Calculated properties

Task: estimate the r²SCAN+rVV10 result for the band of the antisymmetric deformation of CH3 bonded to Si (6 modes per cell) at the reacting site before the step O-SiMe3* + BCl3 → O-BCl2* + SiMe3Cl (earlier: SiMe3(NMe2) binds at O-H and loses NMe2 as HNMe2) on α-cristobalite SiO2(101) with 4.9 single silanols per nm² (1.6 nm² cell) (remark: such values missed their lab check in r2SCAN+rVV10).
Answer: intensity-weighted ⟨ν̃_harm⟩ 1456 cm-1 and harmonic freq. (deuterated, H → D) 1049 cm-1